formula	system	method	remark	result
Si(111), with one CH3 on each top Si atom	recoil ejection of Si from the surface, kick along the outward normal to the Si atom, which has 4 Si-Si bonds to the surface and lies 3.09 Å below the highest atom, 1.15 nm² cell at 0 K, one trajectory after a recoil of 16.5 eV	r2SCAN molecular dynamics	-	PE gain (t = 49.76 fs) 10.64 eV; PE gain (t = 64.76 fs) 12.01 eV; PE gain (t = 87.26 fs) 13.84 eV; PE gain (t = 211.76 fs) 11.74 eV; PE gain (t = 247.76 fs) 11.36 eV
pristine tungsten (110) surface	one impact of a neutral 25 eV Ar atom, target at 0 K, bombarded at normal incidence, line of incidence 1.57 and 1.69 Å from two W atoms in the top surface plane, depth zero at the highest host atom, negative on the vacuum side	r2SCAN molecular dynamics	one trajectory, not a mean	PE gain (t = 170.5 fs) 13.67 eV; PE gain (t = 380.5 fs) 6.83 eV
pristine platinum (111) surface	one impact of a neutral 4 eV Xe atom, projectile launched 45° from the normal, aimed to miss one top-layer platinum atom by 0.92 Å and another by 1.05 Å, 0 K substrate, depths taken from the highest host atom, negative above it	r2SCAN molecular dynamics	one trajectory, not a mean	PE gain (t = 1.3 fs) -0.05 eV; PE gain (t = 27.2 fs) -0.09 eV; PE gain (t = 53.7 fs) -0.12 eV; PE gain (t = 80.2 fs) -0.06 eV; PE gain (t = 107.2 fs) 0.26 eV; PE gain (t = 136.1 fs) 1.22 eV
bare monoclinic HfO2(-111)	one impact of a neutral 35 eV Ar atom, incident along the normal, aimed at a point 0.1 Å from the middle of the widest gap between the top atoms, on a line that passes 0.30 Å from O 2.0 Å below the top and 1.78 Å from Hf 1.5 Å below the top, slab at 0 K, depths below the host's highest atom, negative above it	r2SCAN molecular dynamics	one trajectory, not a mean	PE gain (t = 1 fs) -0.04 eV; PE gain (t = 6 fs) 0.00 eV; PE gain (t = 11 fs) 0.38 eV; PE gain (t = 16.1 fs) 1.73 eV; PE gain (t = 21.3 fs) 5.89 eV; PE gain (t = 27.4 fs) 15.71 eV